{"formula": "Ba2VNbO6", "sg": "P4/mmm", "xc": "DFT (PBEsol)", "net magnetic moment μ [μB/atom]": 0.15}
{"formula": "W2S3Se", "sg": "P3m1, #156", "xc": "optB88-vdW", "remark": "doubtful", "near-Fermi-level density of states (DOS, window half-width ≈ 0.2 eV) [states/eV per atom]": 0.349}
{"formula": "rhenium", "sg": "P63/mmc, #194", "case": "+3% uniaxial strain along [0001], other dimensions held", "xc": "PET-MAD-S 1.6 (machine-learned potential)", "remark": "without LO-TO splitting", "highest-frequency Γ mode without LO–TO splitting [cm^-1]": 142}
{"formula": "TiTa3O8", "sg": "P2/m, #10", "xc": "PET-OMat-S (machine-learned potential)", "bulk modulus [GPa]": 221}
{"formula": "TaWMo2Si8", "sg": "Pmmm, #47", "xc": "r2SCAN meta-GGA", "maximum first-shell bond length around silicon [Å]": 2.665}
{"formula": "Ag9InSnSb", "sg": "P4mm, #99", "case": "+0.8% uniaxial strain along [110]", "xc": "DFT (PBE)", "near-Fermi-level density of states (DOS, window half-width ≈ 0.4 eV) [states/eV per atom]": 0.314, "strain-induced change in total energy [meV per atom]": 0.273, "uniaxial stress (+ tensile, − compressive) [GPa]": 0.589}
{"formula": "FeNiB", "sg": "Fmmm", "case": "-1% biaxial strain in the (010) plane", "xc": "MACE-MPA-0 (machine-learned potential)", "strain-induced change in total energy [meV per atom]": 2.476, "mean in-plane stress (negative in compression) [GPa]": -4.493}
{"formula": "BaSrZrNbO6", "sg": "F-43m", "xc": "MACE-MPA-0 (machine-learned potential)", "volume per atom [Å3/atom]": 14.5}
{"formula": "cubic double perovskite ScPb2SbO6", "xc": "AM05", "calculated direct gap Eg,dir [eV]": 2.728}
{"formula": "ZrTiN2", "sg": "P4/mmm, #123", "case": "+1% uniaxial strain along [001]", "xc": "PET-OMat-S (machine-learned potential)", "volume per atom [Å3/atom]": 11.1}
{"formula": "GeSb2Se2Te2", "sg": "R-3m, #166", "xc": "rVV10", "mass per unit volume [g/cc]": 5.997, "mean nearest-neighbor separation [Å]": 2.959, "a [Å]": 4.238, "unit-cell parameter c [Å]": 38.95, "average nearest-neighbor distance at the 3-coordinate Sb site [Å]": 3.020}
{"formula": "ReAl6", "sg": "Cmcm, #63", "xc": "PET-OMAD-S (machine-learned potential)", "volume per atom [Å3/atom]": 16.0}